| crystal | space group | case | method | remark | substitution energy [eV] |
|---|---|---|---|---|---|
| Pt2Pd4GeSi2 | P1 | Cu substituting for Pt (3-fold site), 1 in 6 | SevenNet-l3i5 (machine-learned potential) | - | 0.73 |
| Ca2SrZn2 | C2/m, #12 | Ba substituting for Sr (Ba_Sr), substitution level 1/5 | HSE06 | - | 0.04 |
| Al2Ba2CaP4 | P-1, #2 | Sc substituting for Ca (Sc_Ca), substitution level 1/4 | WC | doubtful: it includes the strain energy of another functional's geometry | -0.04 |
| Ir4LaSe8 | R-3m, #166 | Br substituting for Se (Br_Se) (site 1 of 2), substitution level 1/16 | vdW-DF2 | doubtful: it includes the strain energy of another functional's geometry | -1.01 |
| Cd2Mg2STe3 | P1, #1 | Bi substituting for Te (Bi_Te) (next to 3 Cd and 1 Mg), substitution level 1/12 | LDA | doubtful: it includes the strain energy of another functional's geometry | 2.05 |
| ZrNbAlC | P63mc | Mo substituting for Nb, 1 in 8 | PBEsol | - | 0.73 |
| InK2O4Tl | P2/m, #10 | Zn substituting for In (Zn_In), substitution level 1/4 | r2SCAN+rVV10 | - | 2.98 |
| Ru6TaTi | P4/mmm, #123 | Ni substituting for Ru (Ni_Ru) (next to 8 Ru and 4 Ti), substitution level 1/24 | SevenNet-0 (machine-learned potential) | - | -0.08 |